DFT results

Compound & System & Functional & Remark & ΔE$_{seg}$ (bulk Rh substitutional reference, negative = exothermic segregation) [eV] \\
\hline
S segregated at the Σ7 (321)[$\bar{1}$11] symmetric tilt grain boundary in fcc Rh & segregation site: most compressed Rh, boundary area per solute atom = 0.81 nm² & r2SCAN meta-GGA & this method missed its lab check & -0.16 \\